{"compound": "F9O3V4", "space_group": "P1", "method": "r²SCAN+U", "effective density of valence states at 300 K [per cm³]": 3.9e+20, "distance to the next valence band of its spin [eV]": 0.00, "distance to the valence top of the other spin [eV]": 2.55}